LiAgF$_{2}$ (C2/m) | r²SCAN | theoretical direct band gap: 3.63 eV
PrNiHg (010) surface (Cmcm), no spin | r²SCAN | surface energy per unit area: 0.81 J m⁻²